SnGe4SSe4 (11-20) (R3m), t_film = 7.9 Å by PET-OMAD-S (machine-learned potential) -> surface energy 0.3 J/m2
BaTa2Se2S4 (Cm) by PET-MAD-S 1.6 (machine-learned potential) -> cell volume per atom 28 Å^3/atom